DFT results

amorphous-phase In2O3, In atom (bonded to 5 O; 2.48 Å from the defect) at interstitial H (charge -1; as a hydroxyl; nearest metals In at 2.5 Å, In at 2.5 Å, In at 2.6 Å, In at 2.8 Å and In at 2.8 Å); r2SCAN (remark: such values missed their lab check, which had only other elements; a learned potential made the glass; it may ionize in a larger cell; metals trap two of the electrons, and in HSE06 such forms are almost never as stable as charge +1; includes a lasting rearrangement of the glass); ¹¹⁵In C_Q 268 MHz; EFG tensor asymmetry 0.80
a-InGaZnO (In:Ga:Zn = 2:1:2), In atom (bonded to 5 O at 2.08 to 2.20 Å), non-defective cell, melt-quench realization 3; LAK on r2SCAN geometries (remark: such values missed their lab check, which had only other elements; a learned potential made the glass); ¹¹⁵In C_Q -166 MHz
a-InGaZnO (In:Ga:Zn = 4:2:3), In atom (bonded to 6 O at 2.18 to 2.27 Å), non-defective cell, melt-quench realization 6; r2SCAN with semicore states (remark: such values missed their lab check, which had only other elements; a learned potential made the glass); ¹¹⁵In C_Q 121 MHz
InGaZnO4 in a low-density amorphous state at 5.24 g/cm³, In atom (bonded to 6 O; 3.89 Å from the defect) at interstitial H (charge -1; as a hydroxyl; nearest metals Zn at 2.7 Å, In at 2.8 Å, Ga at 2.8 Å, In at 3.0 Å and Zn at 3.1 Å); HSE06 on r2SCAN geometries (remark: such values missed their lab check, which had only other elements; a learned potential made the glass; metals trap two of the electrons, and in HSE06 such forms are almost never as stable as charge +1; includes a lasting rearrangement of the glass; the sign means little, as η is near 1); ¹¹⁵In C_Q 104 MHz
amorphous In-Ga-Zn oxide (In:Ga:Zn = 5:1:6), In atom (bonded to 4 O and 1 H; to 5 O without the defect; 1.95 Å from the defect) at an O vacancy holding one H (charge +1; as H on metal; the missing O was bonded to 2 In and 2 Zn; nearest metals Zn at 2.2 Å, In at 2.2 Å, Zn at 2.6 Å, Zn at 2.6 Å and In at 2.7 Å); r2SCAN (remark: such values missed their lab check, which had only other elements; a learned potential made the glass); ¹¹⁵In C_Q 271 MHz; EFG tensor asymmetry 0.69
amorphous In-Ga-Zn oxide (In:Ga:Zn = 1:3:2), In atom (bonded to 5 O; to 6 O without the defect; 2.50 Å from the defect) at an O vacancy (charge +2; the missing O was bonded to 2 In and 1 Zn; nearest metals In at 2.2 Å, In at 2.5 Å, Zn at 2.7 Å, Ga at 3.4 Å and Ga at 3.5 Å); r2SCAN (remark: such values missed their lab check, which had only other elements; a learned potential made the glass; includes a lasting rearrangement of the glass); ¹¹⁵In C_Q -150 MHz; EFG tensor asymmetry 0.37
amorphous In-Ga oxide (In:Ga = 3:1), In atom (bonded to 5 O; 3.75 Å from the defect) at an O vacancy holding one H (charge +1; as H on metal; the missing O was bonded to 2 In and 1 Ga; nearest metals Ga at 1.8 Å, In at 2.6 Å, In at 2.6 Å, Ga at 2.9 Å and In at 3.6 Å); r2SCAN (remark: such values missed their lab check, which had only other elements; a learned potential made the glass; the sign means little, as η is near 1); ¹¹⁵In C_Q 328 MHz; EFG tensor asymmetry 0.91
In-Zn-O in the amorphous phase (In:Zn at. ratio 1:3), In atom (with a share of the trapped electrons; neighbours O at 2.17, 2.22, 2.26 and 2.49 Å; nearest metal Zn at 3.07 Å; 3.99 Å from the defect) at interstitial H (charge -1; as a hydroxyl; nearest metals Zn at 2.2 Å, In at 2.4 Å, Zn at 2.5 Å, In at 2.6 Å and Zn at 2.6 Å); LAK on r2SCAN geometries (remark: such values missed their lab check, which had only other elements; a learned potential made the glass; it may ionize in a larger cell; metals trap two of the electrons, and in HSE06 such forms are almost never as stable as charge +1; includes a lasting rearrangement of the glass; the sign means little, as η is near 1); ¹¹⁵In C_Q -148 MHz; EFG tensor asymmetry 0.92
a-InGaZnO (In:Ga:Zn = 3:1:2), In atom (bonded to 5 O; 3.51 Å from the defect) at interstitial H (charge -1; as H on metal; nearest metals In at 1.7 Å, Zn at 2.4 Å, Zn at 2.4 Å, Zn at 2.5 Å and In at 2.8 Å); HSE06 on r2SCAN geometries (remark: such values missed their lab check, which had only other elements; a learned potential made the glass; usually not the lowest form at this charge); ¹¹⁵In C_Q 259 MHz
a-InGaZnO (In:Ga:Zn = 5:1:3), In atom (bonded to 6 O; 2.68 Å from the defect) at interstitial H (charge +1; as a hydroxyl; nearest metals In at 2.5 Å, In at 2.7 Å, Zn at 2.8 Å, In at 2.9 Å and In at 3.0 Å); LAK on r2SCAN geometries (remark: such values missed their lab check, which had only other elements; a learned potential made the glass); ¹¹⁵In C_Q 143 MHz
amorphous In-Zn oxide (In:Zn = 1:1), In atom (bonded to 5 O at 2.06 to 2.31 Å), defect-free, quenched sample 4; LAK on r2SCAN geometries (remark: such values missed their lab check, which had only other elements; a learned potential made the glass); ¹¹⁵In C_Q 198 MHz
a-InGaZnO (In:Ga:Zn = 4:1:1), In atom (bonded to 5 O at 2.05 to 2.30 Å), non-defective cell, melt-quench realization 1; r2SCAN (remark: such values missed their lab check, which had only other elements; a learned potential made the glass); ¹¹⁵In C_Q 113 MHz; EFG tensor asymmetry 0.29
a-InGaZnO (In:Ga:Zn = 1:1:4), In atom (with a share of the trapped electrons; neighbours O at 2.10, 2.20, 2.30 and 2.42 Å; nearest metal Zn at 2.58 Å; 3.84 Å from the defect) at interstitial H (charge -1; as a hydroxyl; nearest metals Zn at 2.4 Å, Zn at 2.5 Å, Ga at 2.5 Å, Ga at 2.8 Å and In at 3.2 Å); HSE06 on r2SCAN geometries (remark: such values missed their lab check, which had only other elements; a learned potential made the glass; it may ionize in a larger cell; metals trap two of the electrons, and in HSE06 such forms are almost never as stable as charge +1; includes a lasting rearrangement of the glass); ¹¹⁵In C_Q -299 MHz; EFG tensor asymmetry 0.30
amorphous In-Ga-Zn oxide (In:Ga:Zn = 3:1:1), In atom (bonded to 5 O; to 6 O without the defect; 2.63 Å from the defect) at an O vacancy (charge 0; the missing O was bonded to 3 In; nearest metals In at 1.7 Å, In at 2.0 Å, In at 2.6 Å, Zn at 3.3 Å and In at 3.6 Å); HSE06 on r2SCAN geometries (remark: such values missed their lab check, which had only other elements; a learned potential made the glass); ¹¹⁵In C_Q 330 MHz
amorphous In-Ga-Zn oxide (In:Ga:Zn = 2:2:1), In atom (bonded to 6 O at 2.00 to 2.44 Å), defect-free, quenched sample 1; r2SCAN (remark: such values missed their lab check, which had only other elements; a learned potential made the glass); ¹¹⁵In C_Q 218 MHz; EFG tensor asymmetry 0.58
amorphous In-Ga oxide (In:Ga = 1:1), In atom (bonded to 5 O at 2.13 to 2.34 Å), defect-free, quenched sample 3; HSE06 on r2SCAN geometries (remark: such values missed their lab check, which had only other elements; a learned potential made the glass); ¹¹⁵In C_Q 301 MHz
a-InGaZnO (In:Ga:Zn = 10:1:1), In atom (bonded to 6 O at 2.12 to 2.41 Å), non-defective cell, melt-quench realization 3; LAK on r2SCAN geometries (remark: such values missed their lab check, which had only other elements; a learned potential made the glass); ¹¹⁵In C_Q -224 MHz
amorphous In-Ga-Zn oxide (In:Ga:Zn = 3:2:1), In atom (bonded to 6 O at 2.13 to 2.33 Å), defect-free, quenched sample 2; r2SCAN with semicore states (remark: such values missed their lab check, which had only other elements; a learned potential made the glass); ¹¹⁵In C_Q 200 MHz